DFT results

| Crystal | Space group | System | Theory | Remark | Result |
|---|---|---|---|---|---|
| Be2GePbP4 | I-4, #82 | - | MACE-MPA-0 (machine-learned potential) | - | K_0 72 GPa |
| Cu2ZnSnS2Te2 | Fmm2 | at 4 GPa | mBJ | doubtful: the gap is so narrow that the bands may be crossed or inverted | calculated E_g (direct) 0.141 eV |
| V7Mo | I4/mmm, #139 | - | HISS | - | calculated E_gap 0.00 eV |
| AcLuO2Se | C2/m, #12 | - | DFT (PBEsol) | - | average high-frequency dielectric constant 5.742; n_avg (long-wavelength limit, mean over directions) 2.396 |